First-principles data

Ba2PdSi (Amm2)
functional: r²SCAN
nearest-neighbour bond length d(Pd–Si): 2.44 Å
nearest-neighbour bond length d(Ba–Si): 3.26 Å
nearest-neighbour bond length d(Ba–Pd): 3.27 Å